Calculated properties

Compound	Space group	Method	ΔH_f [eV atom⁻¹]
HfSe3	P21/m	r2SCAN	-1.17
Bi10Te3	R-3m	r2SCAN	0.01